First-principles data

When an O dopant on a N site (site 3 of 4) in Hf$_6$N$_7$Zr (space group C2/m, No. 12) (sublattice concentration 1/21) is calculated with r2SCAN+rVV10, the D(E) averaged from about 0.4 eV below to about 0.4 eV above E$_F$ is 0.300 states/eV per atom.
We ran HSE06 on a neutral missing Cu atom (site 3 of 3) in AlCa$_2$Cu$_4$Ge$_3$ (space group P-4m2, No. 115) (30-atom supercell) and found that its D(E) averaged from about 0.4 eV below to about 0.4 eV above E$_F$ is 0.341 states/eV per atom.
We ran r²SCAN on P substituting for Sb in Cu3SbS4 (space group Pmn21) (1 in 4) and found that its D(E) averaged from about 0.4 eV below to about 0.4 eV above E$_F$ is 0.148 states/eV per atom.
We ran PBEsol on As$_2$Ni$_4$Y (space group P4$_2$/mnm, No. 136) and found that its D(E) averaged from about 0.4 eV below to about 0.4 eV above E$_F$ is 0.750 states/eV per atom.
When an Ag dopant on a Zr site in zirconium monosulfide (space group P4/nmm, No. 129) (sublattice concentration 1/16) is calculated with HISS, the D(E) averaged from about 0.4 eV below to about 0.4 eV above E$_F$ is 0.418 states/eV per atom.
We ran r2SCAN+rVV10 on Zn substituting for Ni (next to 6 Co and 6 Ni) in Co3Ni3Cu4 (space group P3m1) (11.1% Zn) and found that its D(E) averaged from about 0.4 eV below to about 0.4 eV above E$_F$ is 0.700 states/eV per atom, its spin polarization P close to the Fermi level is -52.01 %, its total spin magnetic moment of the cell is 20.15 Bohr magnetons and its highest spin magnetic moment among all atomic sites is 1.974 Bohr magnetons.
We ran HSE06 on Ti3Sb (space group I4/mmm) and found that its D(E) averaged from about 0.4 eV below to about 0.4 eV above E$_F$ is 0.638 states/eV per atom, its spin polarization P close to the Fermi level is 16.59 % and its highest spin magnetic moment among all atomic sites is 1.015 Bohr magnetons.
When HgIr$_2$O$_6$ (space group P-31m, No. 162) is calculated with v2-sregTM, the D(E) averaged from about 0.4 eV below to about 0.4 eV above E$_F$ is 0.669 states/eV per atom, the spin polarization P close to the Fermi level is -0.81 % and the highest spin magnetic moment among all atomic sites is 0.440 Bohr magnetons.